thermal (plasma-free) ALD of Rh on Rh(111), Rh(CH<sub>2</sub>CHCH<sub>2</sub>)(CO)<sub>2</sub> + CH<sub>3</sub>OH chemistry, doses: 10 Pa for 2 s then 100 Pa for 10 s, with 5 s purges by a mean-field microkinetic model on RPBE//rev-vdW-DF2 (worse than guessing on published processes) (remark: this model missed its lab check; the model has no sink for the precursor's carbon, so any that stays limits growth; unlimited, CVD-like growth from an endless supply of gas, with solid C favoured) -> net growth per cycle (GPC) of Rh at 200 °C 0.59 atoms/nm², net growth per cycle (GPC) of Rh at 300 °C 64 atoms/nm², net growth per cycle (GPC) of Rh at 400 °C 360 atoms/nm²